DFT results

When the point defect Gd<sub>Zn</sub> in zinc telluride (ZnTe) (F-43m) (best-case growth conditions for incorporation, μ_Gd = -2.63 eV and μ_Zn = -0.03 eV with the elemental standard states as zero) is calculated with r2SCAN+rVV10 with HSE06 band edges (remark: the guest's 4f shell is frozen; not checked against measurements), the formation energy with Fermi level at valence band top (charge +1) is 0.72 eV, the formation energy with Fermi level at valence band top (charge -1) is 4.74 eV, the formation energy with Fermi level at valence band top (charge -2) is 7.56 eV, the formation energy with Fermi level at valence band top (charge -3) is 10.00 eV and the formation energy with Fermi level in mid gap is 1.89 eV.

We ran ωB97X-D3(BJ) on the reactant complex of the gas-phase protolysis InF3 + H2O2 → In(OOH)F2 + HF (singlet) and found that its H-F distance (bond that the reaction forms) is 1.75 Å and its H-F Mayer bond order (bond that the reaction forms) is 0.08.

We ran DFT (r2SCAN) on an O atom (bonded to 2 In and 1 Ga; 1.66 Å from the defect) at interstitial H (charge -1; as a hydroxyl; nearest metals Ga at 2.3 Å, Zn at 2.6 Å, In at 2.7 Å, Ga at 2.8 Å and In at 2.8 Å) in amorphous multicomponent oxide with In, Ga and Zn cations in a mole ratio of 3:1:2 (remark: such values missed their lab check; a learned potential made the glass; it may ionize in a larger cell; metals trap two of the electrons, and in HSE06 such forms are almost never as stable as charge +1) and found that its quadrupole coupling C_Q of ¹⁷O is 3.55 MHz and its field-gradient asymmetry η is 0.18.

We ran DFT (r2SCAN) on an O atom (bonded to 4 In; 3.38 Å from the defect) at an O vacancy with one H 2.5 Å away (charge -1; as H on metal; the missing O was bonded to 3 In and 1 Ga; the metals nearest to the vacant site are Ga at 1.6 Å, In at 2.1 Å, In at 2.2 Å, In at 2.4 Å and In at 3.6 Å) in amorphous multicomponent oxide with In, Ga and Zn cations in a mole ratio of 10:1:1 (remark: not checked against measurements; a learned potential made the glass; the structure isn't a minimum in HSE06; metals trap two of the electrons, and in HSE06 such forms are almost never as stable as charge +1; without the cell's charged background, about 0.2 eV higher per unit of positive charge; with the core hole its sign may differ) and found that its initial-state O 1s binding-energy shift (relative to its element's mean in the defect-free film) is 0.20 eV and its initial-state O 1s binding-energy shift (relative to the same atom without the defect) is 0.10 eV.

When the reaction Al* + F* + NH3(g) → Al(NH2)* + HF(g) at a top Al atom (originally bonded to 3 O and 3 F) on (0001) surface of fluorinated α-Al<sub>2</sub>O<sub>3</sub>, 15.3 F atoms/nm² (1.37 nm² surface cell) is calculated with rev-vdW-DF2//r2SCAN+rVV10 (remark: not checked against measurements), the reaction energy of the ligand's uptake is 0.72 eV.

When Co on Ge's site in diamond-cubic Ge (Fd-3m) (at the measured lattice, charge 0, spin 1/2, about C3v symmetry, nucleus: Ge with 4 Ge at 2.45 to 2.47 Å, 3.97 Å from the atom with the most spin, mean of 6 alike) is calculated with DD-PBE0 on HSE06 geometries (remark: may be spin-contaminated; the isotropic part lacks core polarization), the isotropic ⁷³Ge hyperfine coupling a is -2.16 MHz and the axial ⁷³Ge hyperfine coupling b (A∥ = a + 2b) is 0.69 MHz.

When one impact of a neutral 25 eV Kr atom on Si(100)-2×1 fully covered by H-Si-Si-H dimers (0° incidence, line of flight 1.92 Å from Si located 1.2 Å under the top and 0.14 Å from Si located 2.5 Å under the top, surface temperature 0 K, depths relative to the host's highest atom, below positive) is calculated with r2SCAN molecular dynamics (remark: one trajectory, not a mean), the gain in potential energy (at 56.2 fs) is 11.13 eV, the gain in potential energy (at 58.4 fs) is 11.42 eV, the gain in potential energy (at 137.7 fs) is 18.36 eV, the gain in potential energy (at 256.5 fs) is 15.20 eV, the gain in potential energy (at 412.7 fs) is 15.14 eV and the gain in potential energy (at 538.1 fs) is 14.24 eV.

When the point defect Mn<sub>Zr</sub> in monoclinic ZrO<sub>2</sub> (spin-polarized, total moment 4 μB at charge state -1 and 5 μB at charge state -2) is calculated with hybrid DFT (HSE06) (remark: such values missed their lab check), the emission width at 0 K (electron capture at charge -1) is 0.66 eV.

We ran r2SCAN+rVV10 on a freestanding (101)-oriented tetragonal Hf<sub>0.5</sub>Zr<sub>0.5</sub>O<sub>2</sub> (P42/nmc) thin film with a thickness of 6 cation layers (indexed on a 3.6 × 3.6 × 5.2 Å cell, Hf and Zr in alternate planes, bare, doped with 1 Ta for Hf and 1 N for O per 45 Å² cell, dopants in the middle layers) (remark: not checked against measurements; the doped film is only metastable) and found that its mean effective coordination number of Ta is 4.5, its mean bond length of Ta is 1.965 Å, its mean Bader charge of Ta is 2.85 e, its mean number of cations bound to N is 4, its mean bond length of N is 2.160 Å and its mean Bader charge of N is -1.61 e.

We ran PBEsol on rescaled r2SCAN geometries on the V_Ir–C complex in iridium oxide (IrO<sub>2</sub>) (P4<sub>2</sub>/mnm) (C–O coordination number 3, E<sub>f</sub>(V_Ir) included, reference states: diamond and elemental Ir) (remark: not checked against measurements) and found that its solution energy (without zero-point energy) is 2.41 eV.

We ran HSE06 ΔSCF on r2SCAN+rVV10 geometries on an N atom (bonded to 2 C and Hf) of intact adsorbed Hf(NMe2)4 on OH-terminated MgO(111) with a bridging OH density of 13.1 nm⁻² (at a coverage of 1.09/nm²) (remark: not checked against measurements) and found that its core-level N 1s binding-energy shift (relative to N bonded to 2 C and Hf in gaseous Hf(NMe2)4) is -2.57 eV.

When vacancy-mediated migration of Ir in zirconium carbide (ZrC) (Fm-3m) (on the Zr sublattice, in a pair with one Zr vacancy) is calculated with optB86b-vdW on r2SCAN geometries (remark: the same calculation in r2SCAN missed its lab check; a lower path may be missing), the activation energy of diffusion at a fixed vacancy concentration is 3.25 eV.

When water attack facilitated by NH<sub>3</sub>(aq) on the SiN_x model cluster Si(NHSiH<sub>3</sub>)(NH<sub>2</sub>)<sub>2</sub>-NH<sub>2</sub> with rupture of the Si–N bond (associative pathway, 3 additional explicit waters, etchant concentration 1 mol/L) is calculated with ωB97M-V/C-PCM//B3LYP-D4 (remark: this method missed its lab check), the Gibbs energy of the third transition state relative to the separated reactants (Si-N breaks, 25 °C) is 10.3 kJ/mol and the Gibbs energy of the product complex relative to the separated reactants (25 °C) is -21.6 kJ/mol.

We ran optB88-vdW//rev-vdW-DF2 on atomic I adsorbed on Si-terminated NbSi2(10-12) precovered with 15.6 Si per nm² (1.53 nm² cell) (remark: the same calculation in rev-vdW-DF2 missed its lab check on clean surfaces; the surface itself rearranges; the layer rearranges into a lower form than its reference; an adsorbed state may be short-lived; the layer has a lower arrangement that the search missed; the layer is metastable) and found that its adsorption energy (negative if bound) is -2.74 eV and its change in adsorption energy from the clean surface (positive if weaker) is 0.03 eV.

We ran PBE0-D3(BJ)/SMD//B3LYP-D4 on the aqueous oxidation of the SiF-Si back bond at a corner site of an H-capped Si10 cluster modelling silicon (111), by H<sub>2</sub>O<sub>2</sub> with HF (3 extra explicit H2O, preassociated etchant at 1 mol/L, multistep oxidation) (remark: this method missed its lab check; the change with temperature is unreliable) and found that its log10 of the Eyring rate per bond in s⁻¹ (80 °C, 1 mol/L of preassociated etchant) is 0.2.

When the reactant complex of the gas-phase oxidative addition Pt(CH3)2(CO) + H2O → PtH(CH3)2(OH)(CO) (singlet) is calculated with PBE0-D3(BJ)//ωB97X-D3(BJ) (remark: not checked against measurements), the enthalpy at 298 K relative to the separated reactants is -59.0 kJ/mol.